Calculated properties

Task: estimate the DFT (PBEsol) result for PrHg2 (space group P6/mmm, #191) (remark: not the ground state).
Answer: net moment 0.95 μB/atom

Q: What does DFT (PBE) give for orthorhombic TiNiSi (001) (slab thickness = 3.5 Å)?
A: The work function is 3.84 eV.

Task: estimate the PET-OMat-S+D3(BJ) (machine-learned potential) result for tetraindium triselenide (space group Pnnm, #58).
Answer: energy of formation -0.42 eV/atom

Task: estimate the HSEsol result for Tl2VCS (11-20) (space group P-6m2, #187) (slab thickness = 6.9 Å).
Answer: largest spin moment on one atom 1.166 μB

Task: estimate the DFT (PBEsol) result for SrFePdGe2 (100) (space group I-4m2, #119) (slab thickness = 6.4 Å).
Answer: density of states within about 0.2 eV of the Fermi level 0.617 states/eV per atom, spin polarisation near the Fermi level -27.91 % and largest spin moment on one atom 2.031 μB

Q: What does rigid-ion Morse (force field) give for SnSiO4 (space group Pnc2, #30) (remark: doubtful: it relaxed to a cell whose proportions differ from the given one's by over 8%)?
A: The volume is 10.5 Å³/atom.

Q: What does DFT (PBEsol) give for AgNiCuAl (space group P4mm, #99)?
A: The lattice constant a is 2.898 Å, the lattice constant c is 6.176 Å, the density is 8.230 g/cm³, the mean distance to the nearest neighbour is 2.502 Å and the shortest distance between two atoms is 2.408 Å.

Task: estimate the DFT (r2SCAN) result for Pb3ZrHf2O9 (space group Cm, #8) (remark: doubtful: it includes the strain energy of another functional's geometry).
Answer: energy of formation -2.85 eV/atom

Task: estimate the DFT (PBE) result for rock-salt magnesium selenide (001) (space group Fm-3m, #225) (slab thickness = 10.9 Å).
Answer: electron affinity 3.30 eV

Task: estimate the DFT (PBEsol) result for Si5C (100) (space group I-4m2, #119) (H-passivated thin film, t = 3.6 Å).
Answer: calculated smallest direct gap 0.820 eV

Task: estimate the HSE03 result for neutral Bi on the Sb site (site 1 of 3) in a sheet of BiSb3Se6 (periodic cell with 20 atoms).
Answer: calculated widest gap near the Fermi level 0.974 eV and calculated gap between filled and empty levels 0.974 eV

Task: estimate the DFT (r2SCAN) result for TiPtSi2 (space group Pmn21, #31).
Answer: volume 14.4 Å³/atom

Q: What does DFT (PBE) give for Pb2SSe (space group P4/nmm, #129) (remark: doubtful: it includes the strain energy of another functional's geometry)?
A: The energy of formation is -0.54 eV/atom.

Q: What does DFT (PBE) give for palladium(II) selenide (11-20) (space group P63/mmc, #194) (slab thickness = 3.9 Å)?
A: The surface energy is 0.36 J/m2.

Task: estimate the DFT (r2SCAN) result for P-site S (site 2 of 3) in Ga2BP3 (space group Cc, #9) (1 of 18 replaced).
Answer: calculated widest gap near the Fermi level 1.316 eV and calculated gap between filled and empty levels 0.000 eV

Q: What does HSE06@PBE give for Ba3AlAs3 (space group Cmce, #64)?
A: The calculated widest gap near the Fermi level is 1.276 eV and the calculated gap between filled and empty levels is 1.276 eV.

Q: What does PET-OMat-S (machine-learned potential) give for TaAsP (space group C2/m)?
A: The shear modulus (Hill average) is 76.80 GPa, the Young's modulus (Hill average) is 192.3 GPa, the Poisson's ratio (Hill average) is 0.252, the longitudinal speed of sound in a polycrystal is 5.040 km/s, the transverse speed of sound in a polycrystal is 2.901 km/s and the elastic Debye temperature is 370.1 K.

Task: estimate the rev-vdW-DF2 result for C-site Cl in TiNbCN (space group R3m, #160) (Cl doping level: 14.3%).
Answer: density of states within about 0.4 eV of the Fermi level 0.418 states/eV per atom

Q: What does DFT (PBE) give for Pb substituting for In (next to 3 As and 1 P) in In2GaPAs2 (space group P3m1) (1 in 8)?
A: The lattice constant a is 4.243 Å, the lattice constant c is 10.45 Å, the mean distance from the doped site to its 4 nearest neighbours is 2.733 Å and the change in volume per atom is 1.893 %.

Q: What does PBE+D3(BJ) give for WMo3S8 (space group P-6m2, #187)?
A: The shear modulus (Hill average) is 46.28 GPa, the Young's modulus (Hill average) is 111.6 GPa, the elastic constant C11 is 236.7 GPa and the elastic constant C12 is 54.85 GPa.

Task: estimate the DFT (PBEsol) result for alpha-titanium(III) oxide (10-11) (slab thickness = 8.3 Å).
Answer: surface energy 1.78 J/m2

Task: estimate the DFT (PBEsol) result for a neutral N interstitial in β-Si3N4 (space group P63/m) (28-atom cell).
Answer: net spin moment of the cell 1 μB and largest spin moment on one atom 0.286 μB

Task: estimate the DFT (PBE) result for PVO4 (100) (space group I-4, #82) (slab thickness = 10.5 Å).
Answer: largest spin moment on one atom 1.399 μB

Task: estimate the optB88-vdW result for MnFePdNi (110) (space group P4mm, #99) (slab thickness = 3.8 Å).
Answer: net moment 2.01 μB/atom